We ran r2SCAN+D3(BJ) on Nb2 Se1 (P4/nmm, #129) and found that its DOS within ~0.4 eV of E$_F$ is 0.562 states/eV per atom.